Simulation summary

Q: What does r²SCAN+rVV10 give for a freestanding Hf0.5Zr0.5O2 membrane with (010) faces and 6 cation layers, derived from the antipolar orthorhombic Pbca polymorph (10.0 x 5.2 x 5.1 Å reference cell for hkl, interleaved Hf and Zr planes, uncovered surfaces) (remark: not checked against measurements; it may have no barrier to the lower form; only metastable)?
A: The surface energy γ (mean of both faces) is 2.09 J/m2, the energy difference E − E_m (m: bulk monoclinic P21/c phase) is 573.3 meV per cation, the ΔE above the lowest-energy configuration found for the same film is 15 meV per cation and the abs(E_vac(top face) − E_vac(bottom face)) is 0.90 eV.

Task: estimate the r²SCAN with semicore states result for an In atom (bonded to 6 O at 2.12 to 2.36 Å) in amorphous 2:3:1 indium-gallium-zinc oxide (undefected host, quenched structure no. 3) (remark: such values missed their lab check, which had only other elements; a learned potential made the glass).
Answer: ¹¹⁵In quadrupole coupling C_Q (eQV_zz/h) 236 MHz

Task: estimate the HSE06 on r²SCAN geometries result for an O atom (bonded to 1 In, 2 Ga and 1 Zn; 3.54 Å from the defect) at interstitial H (charge +1; as a hydroxyl; nearest metals Ga at 2.4 Å, Ga at 2.5 Å, Ga at 2.5 Å, Zn at 2.6 Å and In at 3.1 Å) in amorphous 1:3:2 indium-gallium-zinc oxide (remark: such values missed their lab check; a learned potential made the glass).
Answer: oxygen-17 quadrupolar coupling C_Q 1.82 MHz

Task: estimate the result of a collision-limit estimate on ωB97M-V//PBE0-D3(BJ) for the gas-phase reaction MoCl5(PH3) → MoCl5 + PH3 (remark: not checked against measurements).
Answer: log10 of the upper limit to the high-pressure-limit rate constant (s⁻¹) at 200 °C 11.1, log10 of the upper limit to the high-pressure-limit rate constant (s⁻¹) at 300 °C 12.2 and log10 of the upper limit to the high-pressure-limit rate constant (s⁻¹) at 400 °C 13.0

Q: What does r²SCAN give for an O vacancy near the interface of amorphous La2O3 on amorphous SiO2 (4.9 Å into the amorphous La2O3 from interface 2, at a site bonded to 4 La, Fermi level at the VBM of amorphous La2O3, against O2 molecules) (remark: one site in one model; not checked against measurements)?
A: The formation energy, charge state +1 is 3.12 eV and the formation energy, charge state 0 is 6.69 eV.

Q: What does r²SCAN on r²SCAN+rVV10 geometries give for the reaction Si-O + CH3OH → Si-OCH3 + H-O of one molecule with one Si-O bond in phosphosilicate glass with one P to eight Si (modelled as Si32P4O74) (at one 1.63 Å bond picked for a low transition state and for a low product, with the attacked Si bonded to 4 O, and the leaving O to 2 Si at an angle of 126° to the bond) (remark: the same calculation in r2SCAN+rVV10 missed its lab check on reaction energies; the glass is a bond-switching model)?
A: The reaction energy relative to the gas-phase molecule and the pristine glass (negative = exothermic) is -0.32 eV.

Task: estimate the r²SCAN ΔSCF on r²SCAN+rVV10 geometries result for a surface Ru atom (bonded to O and 9 Ru, and to Mo of the adsorbate; 1.3 Å below the adsorbate-free surface's top heavy atom) beside intact adsorbed Mo(NtBu)2(NMe2)2 on Ru(0001), with a quarter layer of O in hcp hollows (2×2) (coverage 0.57 per nm²) (remark: its lab check passed, but had no case like this).
Answer: binding energy of the Ru 3d5/2 photoemission line (zero at the Fermi level, calibrated using one measured line) 279.76 eV, Ru 3d5/2 core-level shift with respect to the substrate line -0.24 eV, Ru 3d5/2 CLS in the initial-state approximation, relative to the substrate peak -0.26 eV and final-state relaxation term in BE(Ru 3d5/2) − BE(substrate Ru 3d5/2) 0.02 eV

Task: estimate the r²SCAN+rVV10 result for the band of the Si-O stretch of OH bonded to Si (the 2nd highest in wavenumber of 3 such; one mode per cell) at the reacting site after the step (O)2Hf(NEtMe)2* + H2O → (O)2Hf(NEtMe)(OH)* + HNEtMe (earlier: Hf(NEtMe)4 binds at O-H and loses NEtMe as HNEtMe, then the grafted group loses NEtMe as HNEtMe to another O-H) on a-SiO2 with 4.1 surface OH sites per nm² (supercell cross-section 1.5 nm²) (remark: one small patch, and a learned potential made the glass; the product may have lower forms).
Answer: d_avg of the bonds involved in the stretching mode 1.595 angstrom, Cartesian IFC between the bonded atoms in the bond direction 31.6 eV/Å² and contribution of the assigned motion to the band 76 %

Task: estimate the r²SCAN result for an O atom (bonded to 1 In and 2 Ga; 3.87 Å from the defect) at an O vacancy with one H 3.6 Å away (charge -1; as H on metal; the missing O was bonded to 3 In and 1 Ga; the metals nearest to the vacant site are Ga at 1.3 Å, In at 1.7 Å, In at 2.6 Å, In at 2.6 Å and In at 3.7 Å) in a-In-Ga-O (cation ratio In:Ga = 3:1) (remark: such values missed their lab check; a learned potential made the glass; metals trap two of the electrons, and in HSE06 such forms are almost never as stable as charge +1).
Answer: oxygen-17 quadrupolar coupling C_Q 5.80 MHz and quadrupolar asymmetry 0.29

Q: What does optB88-vdW//rev-vdW-DF2 give for the reaction SiHCl3* → SiHCl2* + Cl* on Si-terminated NiSi2(111) precovered with 1.7 PF3 per nm² (1.15 nm² cell) (remark: the same calculation in rev-vdW-DF2 missed its lab check on clean surfaces' barriers; an adsorbed state may be short-lived; DFT didn't follow the whole path)?
A: The activation barrier for the back reaction starting from separately adsorbed products is 1.55 eV.

Q: What does r²SCAN+rVV10 give for a Si-centred dangling bond with mixed Si₂Ge back-bonding near SiO2 on Si-strained Si0.5Ge0.5(001) (0.8 Å into the Si0.5Ge0.5 from interface 2, total charge 0, reaction: Si• + H2 → Si-H + H) (remark: one path at one site in one model; the same calculation in HSE06 missed its lab check)?
A: The reaction energy referenced to isolated reactants, with the products fully separated is 1.24 eV.

Q: What does PBEsol ΔSCF on r²SCAN+rVV10 geometries give for a Hf atom (bonded to 4 N, and to 2 Ge of the surface) of intact adsorbed Hf(NMe2)4 on clean Si0.5Ge0.5(100)-p(2×2) with buckled dimers (adsorbed at an areal density of 0.82/nm²) (remark: its lab check passed, but had no case like this; one random arrangement of the alloy; its calibration, in a metal, may not carry over; a bond of the surface opens; less sure, as electrons probably drifted into a level that the hole pulls down; less sure for a transition metal in a compound)?
A: The BE(Hf 4f7/2) relative to E_vac of the surface prior to adsorption (single-line experimental calibration) is 20.43 eV.

Task: estimate the r²SCAN result for an O atom (bonded to 4 In; 2.91 Å from the defect) at an O vacancy holding one H (charge -1; as H on metal; the missing O was bonded to 4 In; nearest metals In at 2.1 Å, In at 2.2 Å, In at 2.3 Å, In at 2.4 Å and Ga at 2.7 Å) in a-In-Ga-O (cation ratio In:Ga = 2:1) (remark: not checked against measurements; a learned potential made the glass; it may ionize in a larger cell; metals trap two of the electrons, and in HSE06 such forms are almost never as stable as charge +1; without the cell's charged background, about 0.2 eV higher per unit of positive charge; with the core hole its sign may differ).
Answer: initial-state ΔBE(O 1s) vs. the O mean in the defect-free film 0.60 eV and initial-state chemical shift of the O 1s XPS binding energy from the same atom's defect-free value 0.19 eV

Task: estimate the optB88-vdW//rev-vdW-DF2 result for H atom transfer from adsorbed CH3NH2 to the Al-terminated NiAl(100) surface, leaving CH3NH* (remark: not checked against measurements).
Answer: energy change of the surface reaction, each species adsorbed on its own -0.98 eV

Task: estimate the r²SCAN result for an O atom (bonded to 1 In and 3 Ga; to 1 In and 2 Ga without the defect; 2.90 Å from the defect) at an O vacancy holding one H (charge -1; as H on metal; the missing O was bonded to 2 Ga; nearest metals Ga at 1.9 Å, Ga at 2.3 Å, Zn at 2.6 Å, Ga at 2.9 Å and Zn at 3.0 Å) in amorphous 1:4:1 indium-gallium-zinc oxide (remark: not checked against measurements; a learned potential made the glass; metals trap two of the electrons, and in HSE06 such forms are almost never as stable as charge +1; without the cell's charged background, about 0.2 eV higher per unit of positive charge; with the core hole its sign may differ).
Answer: initial-state ΔBE(O 1s) vs. the O mean in the defect-free film 0.09 eV and initial-state chemical shift of the O 1s XPS binding energy from the same atom's defect-free value 0.03 eV

Task: estimate the LAK on r²SCAN geometries result for an O atom (bonded to 2 Ga and 2 Zn at 1.88 to 2.26 Å) in a-Ga-Zn-O (cation ratio Ga:Zn = 2:1) (undefected host, quenched structure no. 4) (remark: such values missed their lab check; a learned potential made the glass).
Answer: oxygen-17 quadrupolar coupling C_Q 1.80 MHz